Simulation summary

Q: What does rev-vdW-DF2 give for substitutional Nb at the W site in a freestanding 2H-WS₂ monolayer under a tensile biaxial strain of 2% (remark: a lower bound, as the guest's own compounds aren't counted; not checked against measurements)?
A: The defect formation energy in the neutral charge state, W-rich limit, bulk bcc Nb as the Nb reservoir is -0.77 eV and the defect formation energy in the neutral charge state, S-rich limit, bulk bcc Nb as the Nb reservoir is -3.23 eV.

Task: estimate the rev-vdW-DF2 result for the in-layer Cr interstitial defect in free-standing ML 2H-MoSe₂ (remark: the same atoms are lower as another defect; not checked against measurements).
Answer: E_f(q = 0), μ_Cr = μ(bcc Cr) 3.31 eV

Task: estimate the rev-vdW-DF2 result for an adatom of Fe on free-standing monolayer 2H-WSe2 (remark: not checked against measurements).
Answer: E_f(q = 0), μ_Fe = μ(bcc Fe) 3.48 eV

Task: estimate the r2SCAN+rVV10 result for Al replacing B next to a vacant N site in a free-standing h-BN monolayer (remark: a lower bound, as the guest's own compounds aren't counted; not checked against measurements).
Answer: energy of formation when neutral, boron-rich, taking aluminum from its fcc crystal 4.81 eV and energy of formation when neutral, nitrogen-rich, taking aluminum from its fcc crystal 4.81 eV